When CdSn2Se3 (space group I4/mmm) is calculated with PBEsol, the mean atomic volume is 25.1 Å³ per atom.

When CuZrF$_{6}$ (copper(II) hexafluorozirconate) (space group I4/m) is calculated with HSE06, the largest single-site spin moment (m$_{max}$) is 0.866 μB.

When YSc$_{2}$As$_{3}$ (space group I4/mmm) is calculated with r2SCAN, the formation energy is -1.66 eV per atom.

We ran PBEsol on Al$_{5}$AsSb$_{4}$ (space group I$\bar{4}$) and found that its hole effective mass (harmonic mean over directions) is 0.186 m_e, its modulus of rigidity (Hill average) is 30.50 GPa, its VRH Young's modulus is 77.65 GPa, its elastic stiffness c11 is 91.56 GPa and its elastic stiffness c12 is 36.36 GPa.

When Nb$_{2}$MoO$_{6}$ (space group P$\bar{3}$1m) is calculated with LAK (remark: doubtful: it includes the strain energy of another functional's geometry), the formation energy is -2.36 eV per atom.

We ran HSE06 on ZrNiGa (space group P6$_{3}$/mmc) and found that its formation energy is -0.60 eV per atom.

We ran r2SCAN on ThSnS$_{3}$ (space group P2$_{1}$/m) and found that its compression modulus is 42 GPa.

When La$_{3}$O (space group P6$_{3}$22) (at the lattice parameters of Y$_{3}$O) is calculated with SevenNet-l3i5 (machine-learned potential), the modulus of rigidity (Hill average) is 6.25 GPa, the VRH Young's modulus is 18.34 GPa, the elastic stiffness c11 is 90.70 GPa, the elastic stiffness c12 is 85.01 GPa, the elastic stiffness c13 is 90.66 GPa and the elastic stiffness c33 is 138.4 GPa.

We ran PBEsol on Fe$_{5}$Al (space group C2/m) (FM) and found that its net magnetization is 1.62 Bohr magnetons per atom.

We ran HSE06 on Mg$_{5}$Zn$_{3}$S$_{8}$ (space group Pm) and found that its average nearest-neighbor distance at the 4-coordinate Mg site is 2.438 Å.

When Hf$_{3}$Ga$_{5}$ (space group Pmmm) is calculated with r2SCAN, the calculated energy gap is 0.00 eV.

When NbIrCoAl (space group P4$_{2}$/mmc) is calculated with LDA, the net magnetization is 0.37 Bohr magnetons per atom.